compound; symmetry; case; functional; work function Φ [eV]
Heusler Co2MnSb; -; (311) face; r2SCAN; 4.17
SmCuIn2; Cmcm; (021) face; r2SCAN; 3.50
ordered Mg0.5Zn0.5Ga; P4/mmm; (212) face; r2SCAN; 3.97
Li2Sr2Mg15; R-3m; (10-11) face; r2SCAN; 3.41
TiVGaN; P-3m1; (10-10) face; r2SCAN; 3.91
Sc6Co5; Immm; (001) face; r2SCAN; 3.33
GdNi; Cmcm; (010) face; r2SCAN; 2.71
Y3Pd2Zn9; Immm; (011) face; r2SCAN; 3.96
Sc3Se2S2; C2/m; (201) face; r2SCAN; 4.06
B1 scandium monosulfide; -; (100) face; r2SCAN; 2.73
PtAu2Sn4; C2/m; (100) face; r2SCAN+rVV10; 4.46
LiZn3Ga; Cmcm; (011) surface; r2SCAN; 3.85
Ca2Pd3Al; R-3m; (01-15) face; r2SCAN; 3.25
HoFeCo; Imma; (103) face; r2SCAN; 3.37
Au5Sn4Sb; R-3m; (10-17) face; r2SCAN; 4.37
Zr4C2O; C2/m; (101) face; r2SCAN; 2.88
Li4MgAu; P6/mmm; (20-21) face; r2SCAN; 2.93
Ti2Si; I4/mcm; (001) face; r2SCAN; 4.42
BaPd3Sn2; P6mm; (10-10) face; r2SCAN; 3.05
SrNi2Si; Pmmn; (001) face, spin-paired calculation; r2SCAN+rVV10; 2.21
Nd4N2Cl3; P-3m1; (0001) face; r2SCAN+rVV10; 5.04
Mn3Pt7; C2/m; (100) surface; r2SCAN; 4.51
Nd3As2Se; Immm; (010) face; r2SCAN; 2.96
Fe2Co3Si; P-3m1; (10-10) face; r2SCAN; 4.65